* BaCuSO in Pmmm, +1.5% axial strain in the [001] direction: HSE03+SOC electronic density of states near the Fermi level (within about 0.2 eV) 0.265 states/eV per atom, average band velocity magnitude at E_F 5.847 10⁵ m/s, strain energy 0.627 meV/atom, uniaxial stress (tension positive) 0.695 GPa
* YPd in Cmcm: RPA@r²SCAN formation energy from the elements -0.9 eV/atom; vs experimental value: YPd (phase not stated): formation enthalpy -0.984 eV/atom (298 K, high temperature calorimetry)
* Ta15Co in Cmmm: HSEsol electronic density of states near the Fermi level (within about 0.4 eV) 0.888 states/eV per atom
* Lu3ZrRu4 in C2/m: DFT-r2SCAN mean Lu-site bond distance (CN = 8) 2.864 Å
* CoCuSn in I4mm, at 8 GPa: r²SCAN+rVV10 net magnetic moment μ 0.3 μB per atom
* Ni6Ge2Si in P-62m: rMS-RPBEl volume per atom 11 Å³ per atom
* NbMoW5 in Cm: DFT-r2SCAN electronic density of states near the Fermi level (within about 0.2 eV) 0.376 states/eV per atom
* Sr3Sc2Cu2O5Se2 in I4/mmm: DFT-PBEsol volume per atom 16 Å³ per atom
* Sc6WO12 in R-3: SCAN0 theoretical band gap E_g 5.7 eV
* RbCuMnTe2 in I-4m2, -1.2% axial strain in the [001] direction: HSE12s largest on-site spin moment 4.540 μB
* Y5ScIr3Pd3 in Imm2: HISS theoretical band gap E_g 0.0 eV
* Sr2PdH4 in I4/mmm: SOGGA11 frequency of the lowest Γ-point optical mode (negative values denote imaginary frequencies) 87.60 cm-1